DFT results

| formula | functional | remark | E_ads (vs. isolated atom, negative = bound) [eV] |
|---|---|---|---|
| a single F adatom on monolayer 1T-HfS2 | DFT (PBEsol) | not checked against measurements | -3.093 |